Within optB88-vdW, orthorhombic Cu2 Mg1 S2 Se2 Si1 (Fmm2) is found to have an effective mass of electrons of 0.18 m_0.
Within PBEsol, orthorhombic Ca1 In1 Sc1 Se3 (Cmcm) (remark: without LO-TO splitting) is found to have a highest Γ-point phonon frequency of 284 cm⁻¹.
Within optB86b-vdW, TiVW (I4mm) is found to have a near-Fermi-level density of states (DOS, window half-width ≈ 0.2 eV) of 1.488 states/eV per atom and a mean Fermi velocity ⟨v_F⟩ of 3.073 10⁵ m/s.
Within mBEEF, orthorhombic Cl2 Ge1 (P2_12_12_1) is found to have a calculated electronic band gap of 2.87 eV.